## surface dissociation step CNH2* + * → CNH* + H* on Al/Ni-terminated NiAl(110)
rev-vdW-DF2 results
remark: this method missed its lab check
Ea from the adsorbed reactant: 1.28 eV

## gaseous TeH(OEt)⁺, doublet, cation of: ethoxohydridotellurium
ωB97X-D3(BJ) results
Hirshfeld charge of the tellurium atom: 0.80 e
Hirshfeld (stockholder) charge of the terminal H directly attached to the central Te: 0.07 e
Hirshfeld partial charge of the ethoxo group: 0.13 e
integrated spin density on the Te atom (Hirshfeld partitioning): 0.75
net Hirshfeld spin population at the lone H ligand of the central Te: 0.01
Hirshfeld spin on the OEt group: 0.24